| crystal | system | theory | remark | result |
|---|---|---|---|---|
| the 180° domain wall on (010) in polar orthorhombic (Pca21) ZrO2 | with the tetragonal pattern reversed and the polar layers in register, which is locally Pbca, strained across the polar axis by 0% along a and -1.5% along b | HSE06 on r²SCAN+rVV10 geometries | not checked against measurements | wall energy -21.8 mJ/m² |
| 180° domain wall on the (110) plane of Pca2_1 HfO2 | tetragonal pattern kept, polar layers in register | LDA on r²SCAN+rVV10 geometries | not checked against measurements | wall energy 388.9 mJ/m²; barrier for the whole wall to move one step (with oxygen crossing the cation plane) 768.2 mJ/m² |